First-principles data

| Formula | Symmetry | Case | Method | Remark | Result |
|---|---|---|---|---|---|
| MoPd₄Cu | Pmmm | - | r²SCAN | - | stiffness matrix element C55 7.5 GPa |
| FeAuTe₄ | C2/m | recoil-free γ-ray resonance absorption by gold-197 | r²SCAN+rVV10 | - | Au Mössbauer ΔEQ -1.65 mm/s; electric field gradient Vzz at Au -15.5 ×10²¹ V/m²; η of the EFG at Au 0.10 |
| BaIr2Ge2 | Fddd | 193Ir Mössbauer spectrum | r²SCAN | - | Ir Mössbauer ΔEQ -1.68 mm/s; electric field gradient Vzz at Ir -9.97 ×10²¹ V/m²; η of the EFG at Ir 0.77 |
| GaTiSbO₆ | P4₂nm | - | r²SCAN+SOC | - | thermopower S (undoped, T = 900 K) -166 μV/K |
| NaSrCdF₆ | P312 | - | HSE06 | - | largest sphere-integrated Cd moment magnitude 0.22 μB; largest sphere-integrated F moment magnitude 0.14 μB |
| Hg₂Cl₅ | C2/c | - | r²SCAN+rVV10 | - | electric field gradient Vzz at Hg -55.6 ×10²¹ V/m²; η of the EFG at Hg 0.03; magnitude of the Hg quadrupole coupling constant 520 MHz; Hg NQR frequency ν_NQR (highest line) 260 MHz |
| Au(111)/LiAlO₂(100) interface | - | - | r²SCAN+rVV10 | this method failed a lab check: a work of adhesion's change between two substrates | work of interfacial separation per unit area 0.57 J m⁻²; W_adh (upper limit 2 × metal surface energy) 0.57 J m⁻²; Young–Dupré contact angle 123 degrees |
| MnNi₂ | Pnma | - | r²SCAN+SOC | - | MAE/V 0.21 MJ/m³; magnetic anisotropy energy (MAE) 0.015 meV per magnetic atom; μ₀H_a 0.31 T; magnetic hardness parameter 0.30; upper limit of the energy product 339 kJ/m³ |
| BaMgIrGa₂ | P4/mmm | - | r²SCAN | - | DOS at EF with SOC 0.46 per eV per atom |
| Yb3Si5 on Ge(001) | - | - | r²SCAN | - | interfacial energy -0.13 J m⁻² |
| Cm ScAl3N4(010) [wurtzite (11-20)] on Cmc21 Si2N2O(100) | - | - | r²SCAN+rVV10 | - | interface separation energy 3.19 J m⁻²; interface dipole potential -0.79 eV |
| LaY₂Au₆ | Immm | - | r²SCAN | - | η of the EFG at La 0.39 |
| beta-SiB₃ | - | nitrogen at the silicon position (N_Si), site 8i at 0.23 0.25 0.56 | DD-RSH-CAM | further charges may be stable | (0/-) CTL above the VBM 1.11 eV; (0/-) CTL below the CBM 1.03 eV |
| cubic GaSb(100)/tetragonal ZnSnAs₂(100), lattice match 3 | - | - | r²SCAN+rVV10 with dielectric-dependent hybrid r²SCAN band edges | not checked against measurements | valence-band edge of GaSb above that of ZnSnAs₂ 0.44 eV; conduction-band edge of GaSb above that of ZnSnAs₂ 0.38 eV |
| MnPt₂Au | P4/mmm | - | r²SCAN | - | electric field gradient Vzz at Pt -5.28 ×10²¹ V/m²; η of the EFG at Pt 0.28 |
| TiCrSi | P-62m | - | r²SCAN | - | stiffness matrix element C33 209 GPa |